Calculated properties

ZrTaPtGe2 [Cm] by hybrid DFT (HSE06) (remark: doubtful: the cell and its end members may not have kept one structure) -> enthalpy of mixing ΔH_mix from the C2/m end members Zr2PtGe2 and Ta2PtGe2 25.05 meV atom⁻¹